Computed values

Zr_i^{0} in orthorhombic Zr5Ge2Sb (space group Fmmm, No. 69) (pure-element reservoirs, 32-atom supercell) was studied in r²SCAN+SOC (remark: doubtful: it includes the strain energy of another functional's geometry), where its defect formation energy equals 4.28 eV.
Ca_i^{0} in rhombohedral CaIn2TiO6 (space group R3, No. 146) (pure-element reservoirs, 40-atom supercell) was studied in GGA-PBEsol, where its defect formation energy equals 0.75 eV.
Within GGA-PBEsol, Rh_La^{0} in tetragonal CaLaRh2 (space group P4/mmm, No. 123) (pure-element reservoirs, 32-atom supercell) is found to have a defect formation energy of 2.78 eV.
H_i^{0} in orthorhombic V2O5 (space group Fdd2, No. 43) (28-atom cell, O-rich growth conditions) was studied in WC (remark: doubtful: it includes the strain energy of another functional's geometry), where its defect formation energy equals -0.19 eV.
Within r2SCAN meta-GGA, In_Sb^{0} in monoclinic Au4In2Sb (space group P2_1/m, No. 11) (pure-element reservoirs, 28-atom supercell) is found to have a defect formation energy of -0.44 eV.
A neutral W vacancy in VW2B2 (space group P4/mbm) (30-atom cell, from the pure elements) was studied in GGA-PBEsol, where its defect formation energy equals 3.28 eV.
Vac_Ni^{0} (site 2 of 3) in orthorhombic VNi5 (space group Cmmm, No. 65) (36-atom cell, Ni-rich growth conditions) was studied in r²SCAN+rVV10 (remark: doubtful: it includes the strain energy of another functional's geometry), where its defect formation energy equals 1.83 eV.
V_Cu^{0} in tetragonal Zr4NiCu (space group P4/mcc, No. 124) (pure-element reservoirs, 24-atom supercell) was studied in DFT-LDA (remark: doubtful: it includes the strain energy of another functional's geometry), where its defect formation energy equals 1.46 eV.
Within r²SCAN+SOC, V_N^{0} in monoclinic ZrTiN (space group C2/m, No. 12) (pure-element reservoirs, 36-atom supercell) (remark: doubtful: it includes the strain energy of another functional's geometry) is found to have a defect formation energy of 4.40 eV.
Within r2SCAN meta-GGA, Bi_Cu^{0} in tetragonal Pd9Cu2Bi (space group P4/mmm, No. 123) (pure-element reservoirs, 24-atom supercell) is found to have a defect formation energy of -0.50 eV.
Within DFT-LDA, a neutral Sb-on-As antisite (site 1 of 3) in In6P2As3Sb (space group P1) (24-atom cell, from the pure elements) (remark: doubtful: it includes the strain energy of another functional's geometry) is found to have a defect formation energy of 0.28 eV.
A neutral Ar interstitial in Ba5SnS6 (space group C2/m) (36-atom cell, from the pure elements) was studied in r2SCAN meta-GGA, where its defect formation energy equals 2.35 eV.
Within SevenNet-0 (machine-learned potential), V_Sc^{0} (8-fold site) in rhombohedral Sc4IrPt2Zn (space group R-3m, No. 166) (pure-element reservoirs, 32-atom supercell) is found to have a defect formation energy of 1.60 eV.
A neutral Zr vacancy (site 2 of 3) in Zr5S8 (space group R-3m) (26-atom cell, Zr-rich) was studied in GGA-PBEsol, where its defect formation energy equals 3.15 eV.
V_Pt^{0} in cubic RhPtGe (space group F-43m, No. 216) (pure-element reservoirs, 24-atom supercell) was studied in DFT-LDA (remark: doubtful: it includes the strain energy of another functional's geometry), where its defect formation energy equals 1.83 eV.
Within MACE-MPA-0+D3(BJ) (machine-learned potential), V_O^{0} (next to 1 Cd and 3 Mg) in monoclinic CdMg4ZnO6 (space group Cm, No. 8) (pure-element reservoirs, 36-atom supercell) is found to have a defect formation energy of 5.17 eV.
Within r2SCAN meta-GGA, a neutral Si vacancy in Ta2VC2Si (space group I4mm) (30-atom cell, from the pure elements) is found to have a defect formation energy of 1.24 eV.
Within r2SCAN meta-GGA, F_i^{0} in orthorhombic MgCd3Hg4Te8 (space group Pmm2, No. 25) (pure-element reservoirs, 32-atom supercell) is found to have a defect formation energy of -1.88 eV.
Ag_S^{0} (site 4 of 4) in monoclinic AgS2 (space group Cc, No. 9) (36-atom cell, S-rich growth conditions) was studied in GGA-PBEsol, where its defect formation energy equals 1.47 eV.
Cl_Br^{0} in tetragonal Cs2BrClF2 (space group I4mm, No. 107) (pure-element reservoirs, 30-atom supercell) was studied in HSE06 hybrid DFT (remark: doubtful: it includes the strain energy of another functional's geometry), where its defect formation energy equals 0.11 eV.
A neutral Ca-on-Al antisite (next to 2 Al and 4 Ir) in Ca2Ir2Al3 (space group C2/m) (28-atom cell, from the pure elements) was studied in SevenNet-0 (machine-learned potential), where its defect formation energy equals 2.18 eV.
C_i^{0} in tetragonal SrCd2Ge2 (space group I4/mmm, No. 139) (pure-element reservoirs, 25-atom supercell) was studied in r²SCAN+SOC, where its defect formation energy equals 2.75 eV.
Within mBEEF, Ge_Rh^{0} (11-fold site) in hexagonal ZrRh3Ge2 (space group P6_3/mmc, No. 194) (pure-element reservoirs, 36-atom supercell) (remark: doubtful: it includes the strain energy of another functional's geometry) is found to have a defect formation energy of 2.29 eV.
Within SG4, V_As^{0} (site 5 of 5) in triclinic In6AlAs5Sb2 (space group P1, No. 1) (pure-element reservoirs, 28-atom supercell) (remark: doubtful: it includes the strain energy of another functional's geometry) is found to have a defect formation energy of 2.14 eV.